First-principles data

Calculations on Rb2MgGeTe4 (I-42m) ((100)-plane biaxial strain: +0.8%) with r²SCAN yield a cell length c of 7.296 angstrom, a calculated density of 4.451 g/cm3, a mean distance to the closest neighbouring atom of 2.905 angstrom, a distance from magnesium to the closest atom in its first coordination shell of 2.847 angstrom, a distance from Mg to its farthest first-shell neighbor of 2.847 angstrom and an ε⊥ (normal to the (100) plane) of -0.468 %.